## In2Ga3P4As (Imm2), neutral P interstitial, 30-atom cell
HSE06 results
calculated widest gap near the Fermi level: 0.632 eV
calculated gap between filled and empty levels: 0.000 eV

## Mo4S5Te3 (Pm)
GW (G0W0 from r²SCAN) results
calculated widest gap near the Fermi level: 1.019 eV
calculated gap between filled and empty levels: 1.019 eV

## Bi3InS6 (No. 36), neutral antisite Bi on the In sublattice, 40-site supercell
GGA-PBEsol results
calculated widest gap near the Fermi level: 1.111 eV
calculated gap between filled and empty levels: 1.111 eV

## K2ScSbTe4 (P2/m)
HSE06 results
calculated widest gap near the Fermi level: 1.642 eV
calculated gap between filled and empty levels: 1.642 eV

## Al3B2P5 (No. 160), neutral B self-interstitial, 30-site supercell
vdW-DF-C09 results
remark: doubtful
calculated widest gap near the Fermi level: 0.315 eV

## SiO2 (No. 2)
PBEsol+SOC results
calculated widest gap near the Fermi level: 5.801 eV
calculated gap between filled and empty levels: 5.801 eV
measured: SiO2 (phase not stated): band gap = 9.0 eV (indirect)

## B8 BaO, Br dopant on an O site, x_Br = 4.17%
r²SCAN+D3(BJ)-ATM results
calculated widest gap near the Fermi level: 2.908 eV
calculated gap between filled and empty levels: 0.000 eV
measured: undoped BaO (rocksalt, Fm-3m): band gap = 4.0 eV

## CaPS3, sheet
GGA-PBEsol results
calculated widest gap near the Fermi level: 2.888 eV
calculated gap between filled and empty levels: 2.888 eV

## YCoF5 (C2/c), S substituting for F (2-fold site), 1 in 20
GGA-PBEsol results
remark: doubtful
calculated widest gap near the Fermi level: 0.492 eV

## Y2C3N6 (No. 12), Er dopant on an Y site, x_Er = 25%
DD-r²SCANH results
remark: doubtful
calculated widest gap near the Fermi level: 4.332 eV

## ilmenite LiNbO3, Zn dopant on a Nb site, x_Zn = 12.5%
HSE06 results
remark: doubtful
calculated widest gap near the Fermi level: 2.596 eV
measured: undoped LiNbO3 (R3c): band gap = 4.0 eV (approximate)

## Ga2AlPSb2 (No. 1), Sn dopant on a Sb site (site 4 of 4), 1/12 substitution
HSE06 results
calculated widest gap near the Fermi level: 0.744 eV
calculated gap between filled and empty levels: 0.000 eV